DFT results

| formula | space group | functional | result | observed |
|---|---|---|---|---|
| sinoite (disilicon dinitride oxide) | - | DFT-HSE06 | calculated minimum direct band gap 6.61 eV | - |
| Mg3BeSe4 | No. 121 | HSE06+D3 | calculated minimum direct band gap 3.91 eV; calculated band-gap energy (incl. SOC) 3.77 eV; theoretical density 3.63 g cm⁻³; ΔE vs. competing phases 101 meV atom⁻¹ | - |
| Mg2CdS3 | No. 36 | DFT-HSE06 | calculated minimum direct band gap 3.75 eV; calculated band-gap energy (incl. SOC) 3.73 eV | - |
| potassium plumbate | No. 193 | DFT-HSE06 | calculated minimum direct band gap 2.52 eV | - |
| orthorhombic sodium tantalate | No. 62 | DFT-HSE06 | calculated minimum direct band gap 4.23 eV; calculated band-gap energy (incl. SOC) 4.13 eV | band gap = 4.0 eV (perovskite, approximate), band gap = 4.0 eV (orthorhombic perovskite) |
| Ca4Hf4O11 | No. 6 | DFT-HSE06 | calculated minimum direct band gap 1.52 eV; calculated band-gap energy (incl. SOC) 1.52 eV | - |
| KWSbO6 | Ima2 | DFT-HSE06 | calculated minimum direct band gap 4.65 eV; calculated band-gap energy (incl. SOC) 4.42 eV | - |
| Ba2TaN3 | No. 15 | HSE06+D3 | calculated minimum direct band gap 2.98 eV; calculated band-gap energy (incl. SOC) 2.94 eV; theoretical density 7.15 g cm⁻³; ΔE vs. competing phases -248 meV atom⁻¹ | - |